Compound, Symmetry, Case, Functional, Work function [eV]
Ca2Pt2In, C2/c, "(010) slab, 5.6 Å slab", HISS, 3.36